formula & space group & case & method & remark & result \\
\hline
wurtzite zinc oxide & P6₃mc, #186 & C diffusing interstitially, path: the lowest for long-range travel within one plane, charge +2 & DFT (r2SCAN) & a rival form or path lies close; not checked against measurements & E_m(ΔV/V_0 = -1.5%, hydrostatic strain) 0.942 eV; E_m(ΔV/V_0 = +1.5%, hydrostatic strain) 1.010 eV; migration energy at -2% biaxial strain in the (001) plane 0.824 eV; migration energy at +2% biaxial strain in the (001) plane 1.113 eV; migration energy at -1% strain under uniaxial stress along [100], most favorable orientation 0.942 eV; migration energy at +1% strain under uniaxial stress along [100], most favorable orientation 0.979 eV \\
α-quartz germanium dioxide & - & diffusion of O-site Cl via O vacancies, path: the lowest for long-range travel along one line, charge +1 & DFT (r2SCAN) & a rival form or path lies close; not checked against measurements & E_m(ΔV/V_0 = -1.5%, hydrostatic strain) 3.540 eV; E_m(ΔV/V_0 = +1.5%, hydrostatic strain) 3.545 eV; migration energy at -2% biaxial strain in the (001) plane 3.573 eV; migration energy at +2% biaxial strain in the (001) plane 3.504 eV; migration energy at -1% strain under uniaxial stress along [100], most favorable orientation 3.556 eV; migration energy at +1% strain under uniaxial stress along [100], most favorable orientation 3.559 eV \\
hexagonal La2O3 & P-3m1 & Zr migration by the vacancy mechanism, path: the lowest for long-range travel within one plane, on La's site, paired with a vacancy of La, charge -2 & DFT (r2SCAN) & a rival form or path lies close; not checked against measurements & E_m(ΔV/V_0 = -1.5%, hydrostatic strain) 1.906 eV; E_m(ΔV/V_0 = +1.5%, hydrostatic strain) 1.719 eV; migration energy at +2% biaxial strain in the (001) plane 1.658 eV; migration energy at -1% strain under uniaxial stress along [100], most favorable orientation 1.808 eV; migration energy at +1% strain under uniaxial stress along [100], most favorable orientation 1.821 eV \\
Ni & Fm-3m & Ni migration by the vacancy mechanism, path: a nearest-neighbour hop & RPBE & this method missed its lab check & E_m(ΔV/V_0 = -1.5%, hydrostatic strain) 1.089 eV; E_m(ΔV/V_0 = +1.5%, hydrostatic strain) 1.025 eV; migration energy at -2% biaxial strain in the (111) plane for the most favorable orientation 1.110 eV; migration energy at +2% biaxial strain in the (111) plane for the most favorable orientation 0.978 eV; migration energy at -1% strain under uniaxial stress along [100], most favorable orientation 1.025 eV; migration energy at +1% strain under uniaxial stress along [100], most favorable orientation 0.981 eV \\
4H-silicon carbide & - & Ge diffusing interstitially, path: the lowest for long-range travel within one plane, charge +2 & DFT (r2SCAN) & a rival form or path lies close; not checked against measurements & E_m(ΔV/V_0 = -1.5%, hydrostatic strain) 2.095 eV; E_m(ΔV/V_0 = +1.5%, hydrostatic strain) 2.018 eV; migration energy at -2% biaxial strain in the (001) plane 2.284 eV; migration energy at +2% biaxial strain in the (001) plane 1.899 eV; migration energy at -1% strain under uniaxial stress along [100], most favorable orientation 2.034 eV; migration energy at +1% strain under uniaxial stress along [100], most favorable orientation 1.976 eV \\
cubic diamond (carbon) & - & Si diffusing interstitially, path: the lowest for long-range travel, charge 0 & DFT (r2SCAN) & a change of spin could lower the barrier; this method missed its lab check & E_m(ΔV/V_0 = -1.5%, hydrostatic strain) 6.545 eV; E_m(ΔV/V_0 = +1.5%, hydrostatic strain) 6.683 eV; migration energy at -2% biaxial strain in the (001) plane for the most favorable orientation 7.071 eV; migration energy at +2% biaxial strain in the (001) plane for the most favorable orientation 7.034 eV; migration energy at -1% strain under uniaxial stress along [110], most favorable orientation 6.512 eV; migration energy at +1% strain under uniaxial stress along [110], most favorable orientation 6.517 eV \\
cuprite (cuprous oxide) & - & In diffusing interstitially, path: the lowest for long-range travel, charge +1 & DFT (r2SCAN) & a rival form or path lies close; not checked against measurements & E_m(ΔV/V_0 = -1.5%, hydrostatic strain) 0.304 eV; E_m(ΔV/V_0 = +1.5%, hydrostatic strain) 0.532 eV; migration energy at -2% biaxial strain in the (001) plane for the most favorable orientation 0.286 eV; migration energy at +2% biaxial strain in the (001) plane for the most favorable orientation 0.323 eV; migration energy at -1% strain under uniaxial stress along [110], most favorable orientation 0.402 eV; migration energy at +1% strain under uniaxial stress along [110], most favorable orientation 0.380 eV \\
beta-gallium oxide & C2/m, #12 & Fe diffusing interstitially, path: the lowest for long-range travel along one line, charge +2 & DFT (r2SCAN) & a rival form or path lies close; the supercell may bias an open shell's anisotropy; not checked against measurements & E_m(ΔV/V_0 = -1.5%, hydrostatic strain) 0.219 eV; E_m(ΔV/V_0 = +1.5%, hydrostatic strain) 0.344 eV; migration energy at -2% biaxial strain in the (001) plane 0.321 eV; migration energy at +2% biaxial strain in the (001) plane 0.270 eV; E_m under [100] uniaxial stress at -1% strain 0.350 eV; E_m under [100] uniaxial stress at +1% strain 0.214 eV \\
germanium-I & - & In diffusing interstitially, path: the lowest for long-range travel, charge +1 & DFT (r2SCAN) & a rival form or path lies close; this method missed its lab check & E_m(ΔV/V_0 = -1.5%, hydrostatic strain) 1.253 eV; E_m(ΔV/V_0 = +1.5%, hydrostatic strain) 1.174 eV; migration energy at -2% biaxial strain in the (001) plane for the most favorable orientation 1.252 eV; migration energy at +2% biaxial strain in the (001) plane for the most favorable orientation 1.123 eV; migration energy at -1% strain under uniaxial stress along [110], most favorable orientation 1.213 eV; migration energy at +1% strain under uniaxial stress along [110], most favorable orientation 1.179 eV \\
monoclinic hafnium oxide & P2₁/c, #14 & Ru diffusing interstitially, path: the lowest for long-range travel within one plane, charge +1 & DFT (r2SCAN) & a rival form or path lies close; the supercell may bias an open shell's anisotropy; not checked against measurements & E_m(ΔV/V_0 = -1.5%, hydrostatic strain) 3.492 eV; E_m(ΔV/V_0 = +1.5%, hydrostatic strain) 2.972 eV; migration energy at +2% biaxial strain in the (001) plane 3.271 eV; E_m under [100] uniaxial stress at -1% strain 3.311 eV; E_m under [100] uniaxial stress at +1% strain 3.120 eV \\
bixbyite yttrium oxide & - & diffusion of O-site Cl via O vacancies, path: the lowest for long-range travel, charge +3 & DFT (r2SCAN) & a rival form or path lies close; not checked against measurements & E_m(ΔV/V_0 = -1.5%, hydrostatic strain) 1.884 eV; E_m(ΔV/V_0 = +1.5%, hydrostatic strain) 1.734 eV; migration energy at -2% biaxial strain in the (001) plane for the most favorable orientation 1.906 eV; migration energy at +2% biaxial strain in the (001) plane for the most favorable orientation 1.626 eV; migration energy at -1% strain under uniaxial stress along [110], most favorable orientation 1.879 eV; migration energy at +1% strain under uniaxial stress along [110], most favorable orientation 1.733 eV \\
orthorhombic nickel monosilicide & Pnma, #62 & H diffusing interstitially, path: the lowest for long-range travel along one line & DFT (PBEsol) & not checked against measurements & E_m(ΔV/V_0 = -1.5%, hydrostatic strain) 0.375 eV; E_m(ΔV/V_0 = +1.5%, hydrostatic strain) 0.320 eV; migration energy at -2% biaxial strain in the (001) plane 0.312 eV; migration energy at +2% biaxial strain in the (001) plane 0.363 eV; E_m under [100] uniaxial stress at -1% strain 0.325 eV; E_m under [100] uniaxial stress at +1% strain 0.367 eV \\
zinc blende boron arsenide & - & Cl diffusing interstitially, path: the lowest for long-range travel, charge +1 & DFT (r2SCAN) & not checked against measurements & E_m(ΔV/V_0 = -1.5%, hydrostatic strain) 1.642 eV; E_m(ΔV/V_0 = +1.5%, hydrostatic strain) 1.592 eV; migration energy at -2% biaxial strain in the (001) plane for the most favorable orientation 1.317 eV; migration energy at +2% biaxial strain in the (001) plane for the most favorable orientation 1.418 eV; migration energy at -1% strain under uniaxial stress along [110], most favorable orientation 1.659 eV; migration energy at +1% strain under uniaxial stress along [110], most favorable orientation 1.649 eV \\
Au & Fm-3m & Al migration by the vacancy mechanism, path: the lowest for long-range travel, on Au's site, paired with a vacancy of Au & DFT (PBEsol) & a rival form or path lies close; this method missed its lab check & E_m(ΔV/V_0 = -1.5%, hydrostatic strain) 0.505 eV; E_m(ΔV/V_0 = +1.5%, hydrostatic strain) 0.409 eV; migration energy at -2% biaxial strain in the (111) plane for the most favorable orientation 0.467 eV; migration energy at +2% biaxial strain in the (111) plane for the most favorable orientation 0.407 eV; migration energy at -1% strain under uniaxial stress along [100], most favorable orientation 0.447 eV; migration energy at +1% strain under uniaxial stress along [100], most favorable orientation 0.425 eV \\
anatase (titanium dioxide) & - & Cu diffusing interstitially, path: the lowest for long-range travel, charge +2 & DFT (r2SCAN) & the supercell may bias an open shell's anisotropy; not checked against measurements & E_m(ΔV/V_0 = -1.5%, hydrostatic strain) 0.942 eV; E_m(ΔV/V_0 = +1.5%, hydrostatic strain) 0.895 eV; migration energy at -2% biaxial strain in the (001) plane 0.835 eV; migration energy at +2% biaxial strain in the (001) plane 0.951 eV; migration energy at -1% strain under uniaxial stress along [100], most favorable orientation 0.836 eV; migration energy at +1% strain under uniaxial stress along [100], most favorable orientation 0.863 eV \\
α-gallium nitride & - & Ni diffusing interstitially, path: the lowest for long-range travel within one plane, charge 0 & DFT (r2SCAN) & not checked against measurements & E_m(ΔV/V_0 = -1.5%, hydrostatic strain) 0.945 eV; E_m(ΔV/V_0 = +1.5%, hydrostatic strain) 0.928 eV; migration energy at -2% biaxial strain in the (001) plane 0.818 eV; migration energy at -1% strain under uniaxial stress along [100], most favorable orientation 0.932 eV; migration energy at +1% strain under uniaxial stress along [100], most favorable orientation 0.965 eV \\
beta-silicon nitride & - & B diffusing interstitially, path: the lowest for long-range travel along one line, charge +1 & DFT (r2SCAN) & a rival form or path lies close; not checked against measurements & E_m(ΔV/V_0 = -1.5%, hydrostatic strain) 1.040 eV; E_m(ΔV/V_0 = +1.5%, hydrostatic strain) 0.729 eV; migration energy at -2% biaxial strain in the (001) plane 1.351 eV; migration energy at +2% biaxial strain in the (001) plane 0.440 eV; migration energy at -1% strain under uniaxial stress along [100], most favorable orientation 0.922 eV; migration energy at +1% strain under uniaxial stress along [100], most favorable orientation 0.770 eV \\
zinc blende Si₀.₅Ge₀.₅ & - & Au diffusing interstitially, an ordered alloy, path: the lowest for long-range travel, charge -1 & DFT (r2SCAN) & a rival form or path lies close; not checked against measurements & E_m(ΔV/V_0 = -1.5%, hydrostatic strain) 0.666 eV; E_m(ΔV/V_0 = +1.5%, hydrostatic strain) 0.657 eV; migration energy at -2% biaxial strain in the (001) plane for the most favorable orientation 0.617 eV; migration energy at -1% strain under uniaxial stress along [110], most favorable orientation 0.642 eV \\
hcp cobalt & P6₃/mmc, #194 & He diffusing interstitially, path: the lowest for long-range travel & RPBE & a rival form or path lies close; this method missed its lab check & E_m(ΔV/V_0 = -1.5%, hydrostatic strain) 0.168 eV; E_m(ΔV/V_0 = +1.5%, hydrostatic strain) 0.146 eV; migration energy at -2% biaxial strain in the (001) plane 0.081 eV; migration energy at +2% biaxial strain in the (001) plane 0.217 eV; migration energy at -1% strain under uniaxial stress along [100], most favorable orientation 0.139 eV; migration energy at +1% strain under uniaxial stress along [100], most favorable orientation 0.154 eV \\
c-silicon & - & Hf diffusing interstitially, path: the lowest for long-range travel, charge 0 & DFT (r2SCAN) & a change of spin could lower the barrier; this method missed its lab check & E_m(ΔV/V_0 = -1.5%, hydrostatic strain) 2.354 eV; E_m(ΔV/V_0 = +1.5%, hydrostatic strain) 2.157 eV; migration energy at -2% biaxial strain in the (001) plane for the most favorable orientation 2.322 eV; migration energy at +2% biaxial strain in the (001) plane for the most favorable orientation 2.049 eV; migration energy at -1% strain under uniaxial stress along [110], most favorable orientation 2.220 eV; migration energy at +1% strain under uniaxial stress along [110], most favorable orientation 2.147 eV \\
Nb & Im-3m & F migration by the interstitial mechanism, path: the lowest for long-range travel & DFT (PBEsol) & this method makes the host too soft in shear; an unconfirmed saddle; this method missed its lab check & E_m(ΔV/V_0 = -1.5%, hydrostatic strain) 0.526 eV; E_m(ΔV/V_0 = +1.5%, hydrostatic strain) 0.469 eV; migration energy at -2% biaxial strain in the (110) plane for the most favorable orientation 0.533 eV; migration energy at +2% biaxial strain in the (110) plane for the most favorable orientation 0.562 eV; migration energy at -1% strain under uniaxial stress along [100], most favorable orientation 0.513 eV; migration energy at +1% strain under uniaxial stress along [100], most favorable orientation 0.545 eV \\
rock-salt ZrN & Fm-3m & O migration by the interstitial mechanism, path: the lowest for long-range travel & DFT (PBEsol) & not checked against measurements & E_m(ΔV/V_0 = -1.5%, hydrostatic strain) 2.515 eV; E_m(ΔV/V_0 = +1.5%, hydrostatic strain) 2.359 eV; migration energy at -2% biaxial strain in the (001) plane for the most favorable orientation 2.235 eV; migration energy at +2% biaxial strain in the (001) plane for the most favorable orientation 1.700 eV; migration energy at -1% strain under uniaxial stress along [100], most favorable orientation 2.195 eV; migration energy at +1% strain under uniaxial stress along [100], most favorable orientation 2.264 eV \\
hafnium silicate (HfSiO₄) & I4₁/amd, #141 & Na diffusing interstitially, path: the lowest for long-range travel along one line, charge +1 & DFT (r2SCAN) & not checked against measurements & E_m(ΔV/V_0 = -1.5%, hydrostatic strain) 0.181 eV; E_m(ΔV/V_0 = +1.5%, hydrostatic strain) 0.158 eV; migration energy at -2% biaxial strain in the (001) plane 0.225 eV; migration energy at +2% biaxial strain in the (001) plane 0.120 eV; migration energy at -1% strain under uniaxial stress along [100], most favorable orientation 0.219 eV; migration energy at +1% strain under uniaxial stress along [100], most favorable orientation 0.191 eV \\
alpha-tantalum & - & diffusion of Ta-site Cu via Ta vacancies, path: the lowest for long-range travel & DFT (PBEsol) & this method missed its lab check & E_m(ΔV/V_0 = -1.5%, hydrostatic strain) 1.096 eV; E_m(ΔV/V_0 = +1.5%, hydrostatic strain) 1.009 eV; migration energy at -2% biaxial strain in the (110) plane for the most favorable orientation 1.083 eV; migration energy at +2% biaxial strain in the (110) plane for the most favorable orientation 0.973 eV; migration energy at -1% strain under uniaxial stress along [100], most favorable orientation 1.067 eV; migration energy at +1% strain under uniaxial stress along [100], most favorable orientation 1.055 eV \\